Calculated properties

Compound & Space group & Functional & Remark & Elastic-constant Debye temperature TD [K] \\
\hline
GaSbO4 & P2/c & PBEsol & - & 570.0 \\
Ni2Ge3O8 & C2/m & PBEsol & - & 548.1 \\
MgPtNiZn & I-4m2 & PBEsol & - & 332.8 \\
CaMg5N2Bi2 & I4/mmm & PET-OMAD-S (machine-learned potential) & - & 385.4 \\
CaLi2S2 & P-3m1 & rev-vdW-DF2 & - & 517.9 \\
CsCaSbBr6 & P312 & LDA & - & 88.18 \\
CdPbSTe & Pmm2 & HSE06 & - & 162.6 \\
Al8P5Sb3 & Pm & PET-OMAD-S (machine-learned potential) & - & 366.2 \\
LaMnAsO6 & P312 & PBEsol & - & 489.7 \\
KBe4As3 & P4/mmm & PBEsol & - & 372.1 \\
Tl2MnCl5Br & I4mm & PBEsol & - & 148.3 \\
AuGaSnS4 & I-4 & PBEsol & - & 200.7 \\
K2GaH5 & P4/mmm & HISS & - & 358.0 \\
Fr2Se3 & Cmc2_1 & PBEsol & - & 101.3 \\
Ag2CO3 & P2_1/m & PBEsol & - & 246.0 \\
Ba2ZnO2Br2 & C2/m & HSE06 & - & 204.2 \\
Fe2BiSbO8 & Immm & PBEsol & not the ground state; doubtful & 470.8 \\
Pd3NaAg2O6 & P2/m & PBEsol & - & 219.7 \\
YPdZn2Al & Imm2 & HSEsol & - & 269.9 \\
CsRb3S2 & P-4m2 & PBEsol & - & 147.7 \\
BaSO4 & Cmcm & PBEsol & - & 275.9 \\
NbTi3N4 & Pmmm & PBEsol & - & 871.1 \\
BaSrCu4O6 & C2/m & HSE06 & - & 392.8 \\
YLiSTe & R-3m & HSE12 & - & 252.6 \\